* GaInTe₄Zn (space group I4̄, no. 82): r2SCAN and r2SCAN+rVV10 (remark: signs depend on the cell's orientation) 63 component of the linear electro-optic tensor r -5.75 pm/V, 41 component of the linear electro-optic tensor r -4.93 pm/V, 51 component of the linear electro-optic tensor r 0.94 pm/V, 13 component of the linear electro-optic tensor r 0.70 pm/V
* SSe₂Zn₃ (space group Cc, no. 9): r2SCAN meta-GGA (remark: signs depend on the cell's orientation) 33 component of the linear electro-optic tensor r 2.56 pm/V, 11 component of the linear electro-optic tensor r -1.80 pm/V, 62 component of the linear electro-optic tensor r 1.80 pm/V, 21 component of the linear electro-optic tensor r 1.79 pm/V, 42 component of the linear electro-optic tensor r -1.29 pm/V, 51 component of the linear electro-optic tensor r -1.28 pm/V
* ordered Ga₀.₅Al₀.₅P (space group I4̄2d, no. 122): r2SCAN meta-GGA (remark: signs depend on the cell's orientation) 41 component of the linear electro-optic tensor r -1.12 pm/V, 63 component of the linear electro-optic tensor r -1.12 pm/V
* AlBi₃S₆ (space group Cmc2₁, no. 36): r2SCAN and r2SCAN+rVV10 (remark: signs depend on the cell's orientation) 42 component of the linear electro-optic tensor r -9.43 pm/V, 23 component of the linear electro-optic tensor r -6.24 pm/V, 33 component of the linear electro-optic tensor r 5.64 pm/V, 51 component of the linear electro-optic tensor r -5.17 pm/V, 13 component of the linear electro-optic tensor r -4.39 pm/V
* N₃SrW (space group P1, no. 1): r2SCAN meta-GGA (remark: signs depend on the cell's orientation) 41 component of the linear electro-optic tensor r 0.96 pm/V, 22 component of the linear electro-optic tensor r -0.95 pm/V, 63 component of the linear electro-optic tensor r 0.92 pm/V, 52 component of the linear electro-optic tensor r 0.76 pm/V, 62 component of the linear electro-optic tensor r 0.66 pm/V, 21 component of the linear electro-optic tensor r 0.54 pm/V
* Ag₂AlInTe₄ (space group I4̄, no. 82): r2SCAN and r2SCAN+rVV10 (remark: signs depend on the cell's orientation) 41 component of the linear electro-optic tensor r 6.13 pm/V, 63 component of the linear electro-optic tensor r 5.78 pm/V, 13 component of the linear electro-optic tensor r 1.27 pm/V, 51 component of the linear electro-optic tensor r 1.25 pm/V
* Li2B3O4F3 (space group P212121): r2SCAN meta-GGA (remark: signs depend on the cell's orientation) 52 component of the linear electro-optic tensor r -0.34 pm/V, 63 component of the linear electro-optic tensor r -0.31 pm/V, 41 component of the linear electro-optic tensor r -0.15 pm/V
* Ge2B2O5 (space group P1): r2SCAN meta-GGA (remark: signs depend on the cell's orientation) 13 component of the linear electro-optic tensor r 0.34 pm/V, 53 component of the linear electro-optic tensor r -0.28 pm/V, 12 component of the linear electro-optic tensor r 0.22 pm/V, 51 component of the linear electro-optic tensor r 0.17 pm/V, 42 component of the linear electro-optic tensor r -0.16 pm/V, 43 component of the linear electro-optic tensor r -0.11 pm/V
* ordered InTe₀.₅S₂.₅ (space group P1, no. 1): r2SCAN and r2SCAN+rVV10 (remark: signs depend on the cell's orientation) 63 component of the linear electro-optic tensor r -2.25 pm/V, 12 component of the linear electro-optic tensor r -1.89 pm/V, 43 component of the linear electro-optic tensor r -1.62 pm/V, 32 component of the linear electro-optic tensor r -1.59 pm/V, 21 component of the linear electro-optic tensor r 1.24 pm/V, 52 component of the linear electro-optic tensor r -1.17 pm/V
* O₈SnZr₃ (space group P4̄3m, no. 215): r2SCAN meta-GGA (remark: signs depend on the cell's orientation) 41 component of the linear electro-optic tensor r 3.08 pm/V
* Cd2TeS (space group I-42d): r2SCAN and r2SCAN+rVV10 (remark: signs depend on the cell's orientation) 41 component of the linear electro-optic tensor r 4.13 pm/V, 63 component of the linear electro-optic tensor r 4.07 pm/V
* Ga₂S₃SeZn (space group P1, no. 1): r2SCAN meta-GGA (remark: signs depend on the cell's orientation) 32 component of the linear electro-optic tensor r -0.09 pm/V, 12 component of the linear electro-optic tensor r 0.07 pm/V, 43 component of the linear electro-optic tensor r -0.05 pm/V, 62 component of the linear electro-optic tensor r 0.04 pm/V, 33 component of the linear electro-optic tensor r 0.03 pm/V, 21 component of the linear electro-optic tensor r -0.03 pm/V
* As₂CO₅ (space group P1, no. 1): r2SCAN and r2SCAN+rVV10 (remark: signs depend on the cell's orientation) 31 component of the linear electro-optic tensor r -0.66 pm/V, 51 component of the linear electro-optic tensor r 0.51 pm/V, 52 component of the linear electro-optic tensor r 0.44 pm/V, 63 component of the linear electro-optic tensor r 0.35 pm/V, 21 component of the linear electro-optic tensor r -0.31 pm/V, 61 component of the linear electro-optic tensor r 0.12 pm/V
* molybdenum trioxide (MoO₃) (space group Pna2₁, no. 33): r2SCAN meta-GGA (remark: signs depend on the cell's orientation) 33 component of the linear electro-optic tensor r 32.1 pm/V, 13 component of the linear electro-optic tensor r 2.41 pm/V, 23 component of the linear electro-optic tensor r -2.27 pm/V, 42 component of the linear electro-optic tensor r -0.25 pm/V, 51 component of the linear electro-optic tensor r -0.17 pm/V
* B₄S₇Sr (space group Pmn2₁, no. 31): r2SCAN meta-GGA (remark: signs depend on the cell's orientation) 33 component of the linear electro-optic tensor r 1.88 pm/V, 51 component of the linear electro-optic tensor r -1.01 pm/V, 23 component of the linear electro-optic tensor r -0.65 pm/V, 42 component of the linear electro-optic tensor r -0.37 pm/V, 13 component of the linear electro-optic tensor r -0.34 pm/V
* AuCuGa₂O₄ (space group P6̄m2, no. 187): r2SCAN meta-GGA (remark: signs depend on the cell's orientation) 22 component of the linear electro-optic tensor r -0.11 pm/V
* Ag₂In₂S₃Te (space group C2, no. 5): r2SCAN and r2SCAN+rVV10 (remark: signs depend on the cell's orientation) 22 component of the linear electro-optic tensor r -1.32 pm/V, 61 component of the linear electro-optic tensor r 0.49 pm/V
* Ga₂MgSeTe₃ (space group P1, no. 1): r2SCAN and r2SCAN+rVV10 (remark: signs depend on the cell's orientation) 41 component of the linear electro-optic tensor r 4.71 pm/V, 52 component of the linear electro-optic tensor r 4.69 pm/V, 63 component of the linear electro-optic tensor r 4.41 pm/V, 23 component of the linear electro-optic tensor r 1.45 pm/V, 51 component of the linear electro-optic tensor r -1.40 pm/V, 13 component of the linear electro-optic tensor r -1.27 pm/V
* ZnAl2Te3Se (space group P1): r2SCAN and r2SCAN+rVV10 (remark: signs depend on the cell's orientation) 41 component of the linear electro-optic tensor r -2.94 pm/V, 52 component of the linear electro-optic tensor r -2.92 pm/V, 63 component of the linear electro-optic tensor r -2.82 pm/V, 51 component of the linear electro-optic tensor r 0.56 pm/V, 23 component of the linear electro-optic tensor r -0.49 pm/V, 43 component of the linear electro-optic tensor r -0.49 pm/V
* AlNOZn (space group Pmc2₁, no. 26): r2SCAN meta-GGA (remark: signs depend on the cell's orientation) 33 component of the linear electro-optic tensor r 2.19 pm/V, 42 component of the linear electro-optic tensor r -0.89 pm/V, 23 component of the linear electro-optic tensor r -0.84 pm/V, 13 component of the linear electro-optic tensor r -0.37 pm/V, 51 component of the linear electro-optic tensor r -0.06 pm/V
* Ca₄OPSb (space group I4mm, no. 107): r2SCAN meta-GGA (remark: signs depend on the cell's orientation) 13 component of the linear electro-optic tensor r 1.50 pm/V, 33 component of the linear electro-optic tensor r -0.44 pm/V, 51 component of the linear electro-optic tensor r 0.15 pm/V
* In2Te3 (space group I41md): r2SCAN and r2SCAN+rVV10 (remark: signs depend on the cell's orientation) 33 component of the linear electro-optic tensor r -2.44 pm/V, 13 component of the linear electro-optic tensor r 1.10 pm/V, 51 component of the linear electro-optic tensor r -0.41 pm/V
* GaHo₃O₆ (space group Cmc2₁, no. 36): r2SCAN meta-GGA (remark: signs depend on the cell's orientation) 33 component of the linear electro-optic tensor r 1.91 pm/V, 23 component of the linear electro-optic tensor r -0.98 pm/V, 51 component of the linear electro-optic tensor r -0.90 pm/V, 13 component of the linear electro-optic tensor r -0.70 pm/V, 42 component of the linear electro-optic tensor r -0.62 pm/V
* LiC₅H₃O₄N₂·H₂O (space group P1, no. 1): r2SCAN and r2SCAN+rVV10 (remark: signs depend on the cell's orientation) 11 component of the linear electro-optic tensor r -0.18 pm/V, 62 component of the linear electro-optic tensor r -0.16 pm/V, 43 component of the linear electro-optic tensor r -0.11 pm/V, 12 component of the linear electro-optic tensor r -0.10 pm/V, 53 component of the linear electro-optic tensor r 0.10 pm/V, 32 component of the linear electro-optic tensor r 0.06 pm/V
* ordered Hf₀.₅Zr₀.₅S₃ (space group Pm, no. 6): r2SCAN and r2SCAN+rVV10 (remark: signs depend on the cell's orientation) 33 component of the linear electro-optic tensor r 1.42 pm/V, 42 component of the linear electro-optic tensor r -0.39 pm/V, 13 component of the linear electro-optic tensor r -0.10 pm/V, 31 component of the linear electro-optic tensor r -0.09 pm/V, 53 component of the linear electro-optic tensor r -0.08 pm/V, 11 component of the linear electro-optic tensor r 0.05 pm/V
* CaAg2SnS4 (space group I-42m): r2SCAN and r2SCAN+rVV10 (remark: signs depend on the cell's orientation) 41 component of the linear electro-optic tensor r 4.02 pm/V, 63 component of the linear electro-optic tensor r 2.41 pm/V
* N₃WY (space group Ama2, no. 40): r2SCAN meta-GGA (remark: signs depend on the cell's orientation) 23 component of the linear electro-optic tensor r -3.14 pm/V, 42 component of the linear electro-optic tensor r -0.92 pm/V, 33 component of the linear electro-optic tensor r 0.57 pm/V, 51 component of the linear electro-optic tensor r -0.48 pm/V, 13 component of the linear electro-optic tensor r -0.04 pm/V
* HgZnS2 (space group Cm): r2SCAN meta-GGA (remark: signs depend on the cell's orientation) 51 component of the linear electro-optic tensor r -3.30 pm/V, 53 component of the linear electro-optic tensor r 3.25 pm/V, 33 component of the linear electro-optic tensor r -3.00 pm/V, 13 component of the linear electro-optic tensor r -1.65 pm/V
* La2Hf2O7 (space group Cmc21): r2SCAN meta-GGA (remark: signs depend on the cell's orientation) 13 component of the linear electro-optic tensor r 3.20 pm/V, 23 component of the linear electro-optic tensor r 2.71 pm/V, 33 component of the linear electro-optic tensor r 0.50 pm/V, 42 component of the linear electro-optic tensor r 0.49 pm/V, 51 component of the linear electro-optic tensor r -0.02 pm/V
* Cu₂SSe₂Si (space group Cmc2₁, no. 36): r2SCAN meta-GGA (remark: signs depend on the cell's orientation) 51 component of the linear electro-optic tensor r 2.08 pm/V, 42 component of the linear electro-optic tensor r 1.74 pm/V, 13 component of the linear electro-optic tensor r 1.55 pm/V, 33 component of the linear electro-optic tensor r -1.53 pm/V, 23 component of the linear electro-optic tensor r 1.42 pm/V
* LaNbO₆Ti (space group C2, no. 5): r2SCAN meta-GGA (remark: signs depend on the cell's orientation) 61 component of the linear electro-optic tensor r -0.09 pm/V, 32 component of the linear electro-optic tensor r 0.02 pm/V
* Al₂CaN₆Si₂Sr (space group P1, no. 1): r2SCAN meta-GGA (remark: signs depend on the cell's orientation) 33 component of the linear electro-optic tensor r -0.28 pm/V, 62 component of the linear electro-optic tensor r 0.26 pm/V, 12 component of the linear electro-optic tensor r -0.25 pm/V, 63 component of the linear electro-optic tensor r -0.23 pm/V, 41 component of the linear electro-optic tensor r -0.23 pm/V, 23 component of the linear electro-optic tensor r 0.20 pm/V